Computed values

crystal, case, theory, remark, ionisation energy (polarization's positive face) [eV], ionisation energy (polarization's negative face) [eV], electron affinity (polarization's positive face) [eV], electron affinity (polarization's negative face) [eV], theoretical band gap (counting any surface states) [eV]
a free-standing (011) film of 4 cation layers cut from polar orthorhombic (Pca21) ZrO2, "polar axis c, bare, faces named by its polarization as cut", HSE06 on r²SCAN+rVV10 geometries, "not checked against measurements; the film left that phase as it relaxed, and what it became depends on the search; the k-mesh can miss a band edge", 7.02, 7.02, 1.83, 1.83, 5.19